First-principles data

Fm-3m DyH2(111) on P-4m2 InGaSb2(112) [zincblende (110)], fit 3 by r²SCAN+rVV10 (remark: this method failed a lab check: work of separation) -> W_sep 1.24 J/m^2
orthorhombic vanadium monoboride (010) deposited on cubic calcium fluoride (110), fit 3 by r²SCAN+rVV10 (remark: this method failed a lab check: work of separation) -> W_sep 1.09 J/m^2
Pnnm NiSb2(010) on P-3m1 Sb2Te(0001), fit 2 by r²SCAN+rVV10 -> W_sep 0.539 J/m^2, minimum interfacial distance 2.83 Å, CPD 0.324 eV
rhombohedral KNdTe2(10-14) deposited on orthorhombic aluminum tantalate (010) by r²SCAN+rVV10 -> W_sep 1.22 J/m^2, minimum interfacial distance 2.49 Å, interface dipole barrier -0.0895 eV
orthorhombic Cu3Sn(001) deposited on hexagonal niobium nitride (10-11) by r²SCAN+rVV10 -> W_sep 2.81 J/m^2, minimum interfacial distance 2.49 Å, CPD 1.00 eV
F-43m ZnSe(100) on I41/a SrZnF4(001) by r²SCAN+rVV10 -> W_sep 0.841 J/m^2, minimum interfacial distance 2.11 Å, interface dipole barrier 1.33 eV
I41/amd Sn(101) on P4/mbm Nb3Si2(100), fit 2 by r²SCAN+rVV10 -> W_sep 2.69 J/m^2, minimum interfacial distance 2.72 Å, CPD 0.678 eV
Fm-3m RbI(100) on Fd-3m Si(100) by r²SCAN+rVV10 -> W_sep 0.342 J/m^2, minimum interfacial distance 2.81 Å, interface dipole barrier -1.81 eV